Zn at the interface of a Σ13 (510)[001] symmetric tilt bicrystal of fcc Cu, substitutional solute on the Cu site, 1.02 atoms nm⁻² by LAK + Landauer transport (remark: the same calculation in r2SCAN missed its lab check on pure metals' clean boundaries; may not be converged) → ΔRA relative to the clean boundary -0.005 fΩ m², AR 0.111 fΩ m², electron reflection coefficient R (mean) 11.1 %, Landauer G/A 1.001 ×10¹⁵ S/m²